Calculations on a pair made of a N vacancy and a H interstitial (V_N–H_i) in h-BN in #194 (at the experimental lattice parameters, charge state 0) with r²SCAN (remark: such values missed their lab check, which had only other elements) yield a B 1s ΔBE (initial state, defective minus perfect crystal, 2-atom average at 3.9 Å from the defect center) of 0.35 eV.